Computed values

compound; space group; theory; remark; ΔEf [eV per atom]
monoclinic Co2NiCu; Cm, No. 8; DFT (LDA); -; 0.1
rhombohedral InAlPSb; R3m, No. 160; AM05; doubtful: it includes the strain energy of another functional's geometry; -0.1